First-principles data

According to r²SCAN+rVV10, a rearranged form of bare monoclinic HfO2(001), after replacing 8.5 O per nm² by S (1.05 nm² cell) (remark: a rebuilt layer, which a real surface needn't reach) has a mean Bader charge (added S bonded to 2 Hf) of -1.06 e and a mean S-Hf bond length (added S bonded to 2 Hf) of 2.413 Å.

At the scalar-relativistic MP2 level, a pair of neutral As and Br atoms in vacuum (state: lowest found, energy reference: free atoms) (remark: not checked against measurements) shows an interaction energy (1.2 Å apart) of 57.49 eV, an interaction energy (1.3 Å apart) of 37.07 eV, an interaction energy (1.4 Å apart) of 23.24 eV, an interaction energy (1.5 Å apart) of 13.92 eV, an interaction energy (1.6 Å apart) of 7.699 eV and an interaction energy (1.8 Å apart) of 0.948 eV.

According to scalar-relativistic LDA, a pair of neutral Cr and Sr atoms in vacuum (state: lowest found, energy reference: free atoms) (remark: not checked against measurements) has an interaction energy (0.25 Å apart) of 9466.2 eV, an interaction energy (0.3 Å apart) of 6256.5 eV, an interaction energy (0.35 Å apart) of 4230.8 eV, an interaction energy (0.4 Å apart) of 2900.7 eV, an interaction energy (0.45 Å apart) of 2066.5 eV and an interaction energy (0.5 Å apart) of 1518.8 eV.

According to r²SCAN + Kubo-Greenwood on PBEsol geometries, randomly placed O atoms on N sites in ditantalum nitride in P-3m1 (3.0 defects per 100 lattice sites, i.e. 9% of the N sublattice, static lattice, directionally averaged) (remark: not checked against measurements; over 15% unsure, as the sampled cells differ; the extrapolation to zero broadening is over 20% unsure) has a residual resistivity of 15.7 μΩ cm and a residual resistivity per defect concentration of 5.2 μΩ cm per % of sites.

According to PBE0-D3(BJ)//ωB97X-D3(BJ), the gas-phase dissociation ScCp2 → ScCp + Cp (remark: not checked against measurements) has a bond dissociation energy at 0 K of 4.41 eV.

According to RPBE on rescaled rev-vdW-DF2 geometries, Br_Si in TiSi2(111) (C54 phase, Si termination, depth 3.1 Å) (a < b < c setting) (remark: the same calculation in rev-vdW-DF2 missed its lab check on pure metals; the clean surface is partly reconstructed) has a substitution energy (Br taken from gaseous HBr minus ½ H2, Si returned to solid Si) of 2.81 eV and a segregation energy (from the like site 4.4 Å deep, negative if this site is favored) of -0.01 eV.

According to r²SCAN molecular dynamics, one impact of a neutral 25 eV F atom on clean Mo(110) surface (incident along the normal, on a line that passes 0.87 Å from Mo at the top and 0.84 Å from Mo 2.1 Å below the top, slab at 0 K) (remark: not checked against measurements; one trajectory, not a mean) has a kinetic energy of the reflected F of 10.04 eV, a share of its energy that the reflected F keeps of 40.1 %, an exit angle of the reflected F (from the normal) of 61 degrees and a scattering angle of the reflected F (from its incident direction) of 119 degrees.

According to ωB97X-D3(BJ), gaseous RuHF2 (name: difluorohydridoruthenium) has a zero-point energy of 0.281 eV.

According to r²SCAN+rVV10//rev-vdW-DF2, CH3CH* + O* -> CH3C* + OH* on Ni (111) (remark: not checked against measurements) has a reaction energy (each species adsorbed separately) of -0.49 eV.

At the ωB97M-V without VV10//ωB97X-D3(BJ) level, gaseous Sb(vinyl)Cl2 (name: dichloro(vinyl)antimony) shows a dipole moment of 3.34 D.

At the DFT-r2SCAN level, a Zn atom (bonded to 4 O; 3.54 Å from the defect) at an O vacancy holding two H (charge 0; as two H on metals; the missing O was bonded to 1 In and 3 Zn; nearest metals Zn at 1.9 Å, Zn at 2.1 Å, Zn at 2.3 Å, In at 2.6 Å and Zn at 3.1 Å) in a-In–Ga–Zn–O with cation ratio In:Ga:Zn = 1:1:4 (remark: such values missed their lab check; a learned potential made the glass) shows a quadrupole coupling C_Q of ⁶⁷Zn of 29.9 MHz and a field-gradient asymmetry η of 0.50.

At the PBE0-D3(BJ)//ωB97X-D3(BJ) level, the gas-phase ion-pair formation e⁻ + HfCp2Br → HfCp2⁺ + Br⁻ + e⁻ (remark: not checked against measurements) shows a thermochemical threshold energy at 0 K of 6.80 eV.

At the harmonic transition-state theory on r²SCAN+rVV10//rev-vdW-DF2 level, the reaction NH3* → NH2* + H* on Rh(211) (remark: the same calculation in rev-vdW-DF2 missed its lab check on barriers; the slab's lower magnetic state isn't used) shows a log10 of the forward rate constant in s⁻¹ (200 °C) of 4.3, a log10 of the forward rate constant in s⁻¹ (300 °C) of 5.6, a log10 of the forward rate constant in s⁻¹ (400 °C) of 6.5, a log10 of the backward rate constant in s⁻¹ (300 °C, per site at unit coverages) of 1.8 and a log10 of the reaction probability per collision from the gas (300 °C) of 0.0.

According to r²SCAN+rVV10, BaTiO3 perovskite ((001) film coherently strained to SrVO3, space group P4mm) (remark: not checked against measurements) has an effective coordination number of Ti of 4.9, a largest displacement of Ti from its ideal site of 0.32 Å and a largest displacement of O from its ideal site of 0.07 Å.

At the RPBE level, the Al adatom on Al-terminated A15 Mo3Al(111) (bulk-truncated surface, most stable termination) (remark: not checked against measurements; uses lower magnetic states in which it wasn't relaxed; this ideal face wouldn't be stable in equilibrium) shows an effective formation energy (against the bulk, stoichiometric crystal at 300 °C) of -0.49 eV.

According to r²SCAN+rVV10, the reaction SiHCl3(g) → SiHCl2* + Cl* (dissociative adsorption) at the two atoms of one dimer (bare Ge and bare Ge) on otherwise Cl-saturated Ge(001)(2×1) (2.56 nm² surface cell) (remark: not checked against measurements) has an adsorption energy before reaction (negative if bound) of -0.68 eV and a reaction energy (from the separated reactants to the product) of -1.34 eV.